DFT results

crystal	system	theory	remark	segregation energy from a substitutional site in bulk NiAl (negative if bound) [eV]
Cl substituting for Ni at the Σ9 (221)[1-10] symmetric tilt grain boundary in CsCl-type NiAl	substituting for Ni 2.0 Å from the boundary plane, one solute atom per 0.74 nm²	r2SCAN meta-GGA	not checked against measurements	-0.68